DFT results

OH-terminated amorphous SiO₂ (4.1 OH nm⁻²), reaction C3H9Si* + H2O → C3H10OSi + H* at a full inhibitor layer of (dimethylamino)trimethylsilane (bound by SiMe3(NMe2) + H* → SiC3H9* + C2H7N; 2.8 per nm²), 1.45 nm² periodic slab, gas held at 10 Pa / transition-state theory on r2SCAN+rVV10 (remark: this method missed its lab check on layers' densities and losses; one patch of a glass that a learned potential made; the loss may only thin the layer; the slab has a lower form) / common logarithm of the net per-site reaction rate in s⁻¹ at 150 °C, competition from other reactions ignored: -13.4 / common logarithm of the net per-site reaction rate in s⁻¹ at 250 °C, competition from other reactions ignored: -10.7 / common logarithm of the net per-site reaction rate in s⁻¹ at 350 °C, competition from other reactions ignored: -8.9 / common logarithm of the net per-site reaction rate in s⁻¹ at 450 °C, competition from other reactions ignored: -7.5
amorphous Si₃N₄, surface groups: 4.3 NH₂/nm² + 4.3 NH/nm², reaction CHO2* + H2 → HCOOH + H* at a full inhibitor layer of HCOOH (bound by HCOOH + NH2* → CHO2* + NH3; 4.3 per nm²), 1.16 nm² periodic slab, gas held at 10 Pa / transition-state theory on ωB97M-V//r2SCAN+rVV10 (remark: r2SCAN+rVV10 missed its lab check on layers' densities and losses; its edge-sharing tetrahedra may be unusually reactive; one patch of a glass that a learned potential made; the loss may only thin the layer; the slab has a lower form) / common logarithm of the net per-site reaction rate in s⁻¹ at 150 °C, competition from other reactions ignored: -23.3 / common logarithm of the net per-site reaction rate in s⁻¹ at 250 °C, competition from other reactions ignored: -18.4 / common logarithm of the net per-site reaction rate in s⁻¹ at 350 °C, competition from other reactions ignored: -15.0 / common logarithm of the net per-site reaction rate in s⁻¹ at 450 °C, competition from other reactions ignored: -12.6
model native oxide of Mo: a-MoO₃, 4.1 OH nm⁻², reaction [C4H9S]* + MoCl5 → Cl* + [C4H9S]MoCl4 at a full inhibitor layer of butanethiol (bound by BuSH + OH* → C4H9S* + H2O; 4.1 per nm²), 1.46 nm² periodic slab, gas held at 10 Pa / transition-state theory on rev-vdW-DF2//r2SCAN+rVV10 (remark: not checked against measurements; a lower path may exist; from a constrained structure, not a true saddle; one patch of a glass that a learned potential made; with estimated vibrations) / common logarithm of the net per-site reaction rate in s⁻¹ at 250 °C, competition from other reactions ignored: -8.4 / common logarithm of the net per-site reaction rate in s⁻¹ at 400 °C, competition from other reactions ignored: -6.7 / common logarithm of the net per-site reaction rate in s⁻¹ at 550 °C, competition from other reactions ignored: -5.5
bare Mo(110), reaction [C5H7O2]* + Mo(NtBu)2(NMe2)2 → NMe2* + [C5H7O2]Mo(NtBu)2(NMe2)* (Mo(NtBu)2(NMe2)2 = bis(tert-butylimido)bis(dimethylamido)molybdenum) at a full inhibitor layer of acetylacetone (enol) (bound by Hacac → C5H7O2* + ½ H2; 3.3 per nm²), less one molecule per cell,, 1.54 nm² cell, gas at 10 Pa / transition-state theory on r2SCAN+rVV10 (remark: not checked against measurements; from a constrained structure, not a true saddle; the product can fall back, so it assumes a further step that takes 1 s; with estimated vibrations) / common logarithm of the net per-site reaction rate in s⁻¹ at 150 °C, competition from other reactions ignored: -19.0 / common logarithm of the net per-site reaction rate in s⁻¹ at 250 °C, competition from other reactions ignored: -19.0 / common logarithm of the net per-site reaction rate in s⁻¹ at 350 °C, competition from other reactions ignored: -19.1
OH-terminated amorphous Al₂O₃ (7.2 OH nm⁻²), reaction HfCpCl3 → Hf(C5H5)Cl2* + Cl* (with one of the surface's OH pulled off it and onto the Hf in the product's settled form; HfCpCl3 = trichloro(cyclopentadienyl)hafnium), 1.11 nm² periodic slab, gas held at 10 Pa / transition-state theory on ωB97M-V//r2SCAN+rVV10 (remark: r2SCAN+rVV10 missed its lab check on sticking probabilities; includes a surface proton's move; one patch of a glass that a learned potential made; other bonds change too; the product can fall back, so it assumes a further step that takes 1 s; the saddle may be that of another motion; the slab has a lower form) / common logarithm of the net per-site reaction rate in s⁻¹ at 150 °C, competition from other reactions ignored: -6.3 / common logarithm of the net per-site reaction rate in s⁻¹ at 250 °C, competition from other reactions ignored: -5.1 / common logarithm of the net per-site reaction rate in s⁻¹ at 350 °C, competition from other reactions ignored: -4.4 / common logarithm of the net per-site reaction rate in s⁻¹ at 450 °C, competition from other reactions ignored: -5.3
a-Ta₂O₅ with chemisorbed Ru(EtCp) (OH: 4.7 nm⁻², bound through O, formed from Ru(EtCp)2 + O-H* with EtCpH released), reaction Ru(EtCp)* + H2 → RuH* + EtCpH, 1.27 nm² periodic slab, gas held at 10 Pa / transition-state theory on optB88-vdW//r2SCAN+rVV10 (remark: not checked against measurements; a lower path may exist; a structure isn't fully relaxed; one patch of a glass that a learned potential made; other bonds change too; the adsorbed molecule has a nearly broken bond; the product can fall back, so it assumes a further step that takes 1 s; the saddle covers only part of the step; the slab has a lower form; with estimated vibrations) / common logarithm of the net per-site reaction rate in s⁻¹ at 150 °C, competition from other reactions ignored: -16.3 / common logarithm of the net per-site reaction rate in s⁻¹ at 250 °C, competition from other reactions ignored: -15.4 / common logarithm of the net per-site reaction rate in s⁻¹ at 350 °C, competition from other reactions ignored: -14.8 / common logarithm of the net per-site reaction rate in s⁻¹ at 450 °C, competition from other reactions ignored: -14.4
OH-terminated amorphous HfO₂ (6.7 OH nm⁻²), reaction O-H* + Hf(MeCp)2Me(OMe) → O-Hf(MeCp)2Me* + MeOH (Hf(MeCp)2Me(OMe) = methoxo(methyl)bis(methylcyclopentadienyl)hafnium) at a full inhibitor layer of trimethoxy(propyl)silane (bound by Si(nPr)(OMe)3 + H* → SiC5H13O2* + CH4O; 2.5 per nm²), less one molecule per cell,, 1.19 nm² periodic slab, gas held at 10 Pa / transition-state theory on optB88-vdW//r2SCAN+rVV10 (remark: not checked against measurements; from a constrained structure, not a true saddle; one patch of a glass that a learned potential made; the products lie above the transition state; the separated products may be too high; with estimated vibrations) / common logarithm of the net per-site reaction rate in s⁻¹ at 150 °C, competition from other reactions ignored: -9.4 / common logarithm of the net per-site reaction rate in s⁻¹ at 250 °C, competition from other reactions ignored: -7.9 / common logarithm of the net per-site reaction rate in s⁻¹ at 350 °C, competition from other reactions ignored: -7.3
bare Ru(0001) surface, reaction Ru(chd)(CO)3 → Ru(chd)(CO)2* + CO* (Ru(chd)(CO)3 = tricarbonyl(1,3-cyclohexadiene)ruthenium) at a full inhibitor layer of butanal (bound by butanal → C4H7O* + ½ H2; 3.8 per nm²), less one molecule per cell,, 1.57 nm² periodic slab, gas held at 10 Pa / transition-state theory on r2SCAN+rVV10 (remark: not checked against measurements; from a constrained structure, not a true saddle; the inhibitors move aside, over an unknown barrier; the rate leaves out the wait in a deeper state, so may be far too fast; the top may be a constrained point on the way into the layer; with estimated vibrations) / common logarithm of the net per-site reaction rate in s⁻¹ at 150 °C, competition from other reactions ignored: -0.7 / common logarithm of the net per-site reaction rate in s⁻¹ at 250 °C, competition from other reactions ignored: -1.3 / common logarithm of the net per-site reaction rate in s⁻¹ at 350 °C, competition from other reactions ignored: -1.6